Simulation summary

Q: What does HSE06 give for the (001) surface of NbCoSi in P4/nmm (12.3 Å film) (remark: doubtful: it includes the strain energy of another functional's geometry)?
A: The γ$_{surf}$ is 2.7 J m⁻².

Q: What does PET-MAD-S 1.6 (machine-learned potential) give for a (100)-oriented Zr$_4$PtCu surface in I422, no. 97 (10.0 Å film)?
A: The γ$_{surf}$ is 1.9 J m⁻².

Q: What does PBEsol give for a (101)-oriented Zr$_4$PtSi surface in P4/mcc, no. 124 (4.2 Å film)?
A: The γ$_{surf}$ is 2.0 J m⁻².

Q: What does r2SCAN+D3(BJ) give for a (100)-oriented InGa$_2$Al$_2$P$_5$ surface in I$\bar{4}$m2, no. 119 (3.9 Å film) (remark: doubtful: it includes the strain energy of another functional's geometry)?
A: The γ$_{surf}$ is 0.9 J m⁻².

Task: estimate the optB88-vdW result for the (10-10) surface of BaRh2In in R-3m (8.0 Å film) (remark: doubtful: it includes the strain energy of another functional's geometry).
Answer: γ$_{surf}$ 1.3 J m⁻²

Task: estimate the PET-OMat-S (machine-learned potential) result for a (0001)-oriented Ca$_3$Mg$_4$ surface in P6$_3$/m, no. 176 (8.2 Å film).
Answer: γ$_{surf}$ 0.5 J m⁻²

Task: estimate the HSE06 result for a (100)-oriented BaInP surface in P4/nmm, no. 129 (11.3 Å film) (remark: doubtful: it includes the strain energy of another functional's geometry).
Answer: γ$_{surf}$ 0.6 J m⁻²

Task: estimate the HSE06 result for the (100) surface of Fe3Co in P4/nmm (8.4 Å film) (remark: doubtful: it includes the strain energy of another functional's geometry).
Answer: γ$_{surf}$ 2.3 J m⁻²

Task: estimate the r2SCAN result for a (110)-oriented Sc$_2$Cu$_2$Sn surface in Cmmm, no. 65 (7.9 Å film).
Answer: γ$_{surf}$ 1.6 J m⁻²

Q: What does rev-vdW-DF2 give for a (010)-oriented Ag$_2$GeS$_3$ surface in Cc, no. 9 (18.1 Å film) (remark: doubtful: it includes the strain energy of another functional's geometry)?
A: The γ$_{surf}$ is 0.5 J m⁻².

Q: What does PBEsol give for a (101)-oriented V$_4$MoPt$_5$ surface in P4/mmm, no. 123 (10.6 Å film)?
A: The γ$_{surf}$ is 3.0 J m⁻².

Q: What does LDA give for the (100) surface of NbNi2 in Cmcm (7.8 Å film) (remark: doubtful: it includes the strain energy of another functional's geometry)?
A: The γ$_{surf}$ is 3.1 J m⁻².

Q: What does r2SCAN give for a (100)-oriented platinum monoboride surface in I4/mmm, no. 139 (9.5 Å film)?
A: The γ$_{surf}$ is 2.1 J m⁻².

Q: What does HSE06 give for a (10$\bar{1}$0)-oriented EuHgPb surface in P6$_3$mc, no. 186 (4.3 Å film) (remark: doubtful: it includes the strain energy of another functional's geometry)?
A: The γ$_{surf}$ is 0.7 J m⁻².

Task: estimate the r2SCAN+rVV10 result for a (10$\bar{1}$0)-oriented NiAgBi$_2$ surface in P$\bar{3}$m1, no. 164 (11.1 Å film).
Answer: γ$_{surf}$ 0.8 J m⁻²

Task: estimate the TM result for the (010) surface of In3Ga2P4Sb in Cm (8.2 Å film) (remark: doubtful: it includes the strain energy of another functional's geometry).
Answer: γ$_{surf}$ 0.7 J m⁻²